Calculated properties

crystal  case  method  result
product adduct in the gas-phase ligand-exchange reaction of WH(O)2Cl with SiH4 to give WH2(O)2 and SiH3Cl  calculated as a singlet  ωB97X-D3(BJ)  Si–Cl separation for the bond created by the reaction 2.11 Å; silicon-chlorine bond order from Mayer analysis for the bond that the reaction forms 0.94
TS(WO2Cl2 + Si2Cl6 → WO2(SiCl3)Cl + SiCl4, gas-phase silylation)  on the S = 0 spin surface  ωB97X-D3(BJ)  interatomic distance R(Si-Cl) of the incipient bond 2.42 Å; Mayer bond order of the forming Si-Cl bond 0.57